Computed values

Ba2SrMg2In2 intermetallic (R-3m, #166); DFT (r2SCAN); wavelength of the reflectance dip 440 nm; reflectivity at the bottom of the spectral dip 50 %